## GeSe2 (space group Fdd2), -2.4% biaxial strain parallel to (100)
HSE results
calculated energy gap: 2.5 eV
observed: unstrained GeSe2 (amorphous): optical gap 2.24 eV (298 K, approximate)

## C5FeSe5 (space group C2/c)
HSE results
calculated E_g (direct): 2.414 eV
hole effective mass (harmonic mean over directions): 1.089 m0

## TaRh (space group Cmmm)
GGA-PBEsol results
mean Fermi velocity ⟨v_F⟩: 4.343 10⁵ m/s

## Ni2AuCuIn2 (space group P3m1)
GGA-PBEsol results
DOS near E_F (about ±0.2 eV): 0.483 states/eV per atom

## Ga6AsP5 (space group R3)
r²SCAN results
hole effective mass (harmonic mean over directions): 0.262 m0

## Ta5Fe4Cu (space group P4/mmm)
GGA-PBEsol results
DOS near E_F (about ±0.2 eV): 0.752 states/eV per atom
spin polarisation near the Fermi level: 49.97 %
largest atomic spin magnetic moment: 1.113 Bohr magnetons

## ZnIn2GeO6 (space group R3)
WC results
remark: doubtful: it includes the strain energy of another functional's geometry
enthalpy of formation: -1.6 eV per atom

## EuHg (space group Pm-3m), started as CsCl type
mBEEF results
net magnetic moment μ: 3.6 μB/atom

## W2Co3NiSi6 (space group R3m)
MACE-MPA-0 (machine-learned potential) results
enthalpy of formation: -0.2 eV per atom

## FeNi2Te4 (space group C2/m)
GGA-PBEsol results
enthalpy of formation: -0.2 eV per atom

## KNaTa2O6 (space group Amm2), +1.5% biaxial strain in the (001) plane
GGA-PBEsol results
strain energy per atom: 6.412 meV per atom
⟨σ_∥⟩ (tension positive): 5.603 GPa

## IrCu (space group I41/amd)
r²SCAN results
calculated density: 16.36 g/cm^3
mean nearest-neighbour (NN) spacing: 2.634 Å
lattice constant a: 3.743 Å
cell parameter along the c axis: 7.412 Å
⟨d⟩ from the Cu site to its 12 NNs: 2.638 Å

## Pd5Ag2Te (space group I4mm), -2.4% uniaxial strain along [001]
r²SCAN results
lattice constant a: 6.820 Å
cell parameter along the c axis: 5.693 Å
calculated density: 10.98 g/cm^3
mean nearest-neighbour (NN) spacing: 2.641 Å
minimum distance from Ag to its nearest neighbors: 2.800 Å
longest Ag bond length in the first coordination shell: 2.847 Å

## In4Te2SeS (space group R3m)
TASK results
calculated energy gap: 1.2 eV

## BaAgNiAl5 (space group Imm2)
GGA-PBEsol results
enthalpy of formation: -0.3 eV per atom

## O (space group P42/mnm), 4.5 GPa
HSE06+D3 results
calculated energy gap: 2.9 eV

## Co5Pt2 (space group C2/m)
EAM (force field) results
B_0: 200 GPa

## ordered Hf0.5Zr0.5O3 (space group Pm)
r2SCAN+D3(BJ) results
average distance from the O site to its first coordination shell: 1.957 Å

## Al2Te2S3 (space group C2/m), on the lattice of Ga2Te2S3
r2SCAN+D3(BJ) results
remark: doubtful: two programs disagree under rev-vdW-DF2
conduction-band effective mass: 0.63 m0

## Sb2MoO6 (space group Aea2)
HSE results
calculated E_g (direct): 2.935 eV

## Ga7P2As4Sb (space group R3m)
PET-OMAD-S (machine-learned potential) results
B_0: 65 GPa

## ZnHfO3 (space group R3c)
GGA-PBEsol results
remark: doubtful
single-crystal elastic constant C33: 258.6 GPa
Poisson's ratio (Voigt–Reuss–Hill average): 0.316
v_L (polycrystal): 5.884 km s⁻¹

## Pb6CdTe7 (space group I4/mmm)
HSE results
calculated energy gap: 0.9 eV

## Ti3WO8 (space group Immm)
mBEEF results
DOS near E_F (about ±0.4 eV): 0.377 states/eV per atom
spin polarisation near the Fermi level: 60.35 %
largest atomic spin magnetic moment: 0.932 Bohr magnetons